6H-SiC [P63mc] by GGA-PBE (remark: doubtful: it includes the strain energy of another functional's geometry) => structural energy difference relative to the P3m1 form -0.28 meV per atom